Simulation summary

Formula	Symmetry	Theory	E_form [eV/atom]
HfZrSb	P4/nmm	r2SCAN	-0.6
lanthanum tin oxide La4Sn2O	I4/mmm	r2SCAN	-1.5
Ag2ZnSiO4	Pc	r2SCAN	-1.6
tantalum cobalt carbide Ta2Co6C	Fm-3m	r2SCAN	-0.1
Li-Ag compound Li13Ag3	Amm2	r2SCAN	-0.1
1T-TiSe2	-	r2SCAN+D4	-1.3
CsSb2F7	C2/c	r2SCAN	-2.7
lithium strontium lanthanum fluoride LiSrLaF6	P-6	HSE06	-3.9
Hg2GeSiSb4	I-4	r2SCAN+rVV10	0.1
Gd3GaO	Pnma	r2SCAN	-1.5
Ho-Ti-Sn compound HoTi6Sn4	R-3m	r2SCAN+rVV10	-0.5
cadmium gallium oxide CdGa4O7	C2/c	HSE06	-1.8